{"compound": "free-standing (100) slab of tetragonal (P42/nmc) HfO2 with 8 cation layers", "system": "bare surfaces, 1 × 2 lateral supercell, indices for lattice parameters 3.6, 3.6 and 5.2 Å", "method": "one-shot HSE06 on r2SCAN+rVV10 orbitals and geometries", "remark": "not checked against measurements", "energy of the parent bulk crystal relative to the bulk monoclinic (P21/c) phase [meV per cation]": 155.5}
{"compound": "a free-standing (211) film of 2 cation layers cut from antipolar orthorhombic (Pbca) ZrO2", "system": "indexed on a 10.1 × 5.3 × 5.1 Å cell, bare", "method": "r2SCAN on r2SCAN+rVV10 geometries", "remark": "not checked against measurements", "energy of the parent bulk crystal relative to the bulk monoclinic (P21/c) phase [meV per cation]": 39.8}